First-principles data

At the G0W0@ωB97X-D3(BJ)//ωB97X-D3(BJ) level, gaseous Mn2(CO)10 (name: dimanganese decacarbonyl) (remark: not checked against measurements) shows a binding energy of occupied level 7 (counted from the highest, with levels of like energy grouped) of 14.8 eV, a binding energy of occupied level 8 (counted from the highest, with levels of like energy grouped) of 15.0 eV, a binding energy of occupied level 9 (counted from the highest, with levels of like energy grouped) of 15.7 eV, a binding energy of occupied level 10 (counted from the highest, with levels of like energy grouped) of 16.0 eV, a binding energy of occupied level 11 (counted from the highest, with levels of like energy grouped) of 16.4 eV and a binding energy of occupied level 12 (counted from the highest, with levels of like energy grouped) of 16.7 eV.
At the PBEsol on r2SCAN geometries level, Mn migration by the vacancy mechanism in RhAl (space group Pm-3m) (on Al's site, paired with a vacancy of Al, rich limits set by the pure elements or spontaneous vacancies, ignoring other compounds) (remark: the same calculation in r2SCAN missed its lab check; diffusion in real samples may be far faster) shows an activation energy of diffusion with equilibrium vacancies (Rh-rich) of 2.82 eV and an activation energy of diffusion with equilibrium vacancies (Al-rich) of 4.75 eV.
According to RPBE//rev-vdW-DF2, the reaction Sc(acac)3* → Sc(CH3C(O)CHC(CH2)O)(acac)2* + H* on Sc/Si-terminated ScSi(010) (axes c < a < b) (acac: acetylacetonate) (remark: this method puts whole depositions too far uphill) has a reaction energy (each species adsorbed separately) of -0.27 eV.
According to r2SCAN on r2SCAN+rVV10 geometries, a free-standing (001) film of 6 cation layers cut from polar orthorhombic (Pca21) Hf0.5Zr0.5O2 (polar axis c, Hf and Zr in alternate planes, with 3 H2O taken up on each face per 26 Å² cell, faces named by its polarization as cut) (remark: not checked against measurements; the film left that phase as it relaxed, and what it became depends on the search) has an excess energy per surface area (mean of both faces, relative to the crystal and free H2O at 0 K) of -0.532 J/m² and an energy relative to the bulk monoclinic (P21/c) phase and free H2O at 0 K of -91.0 meV per cation.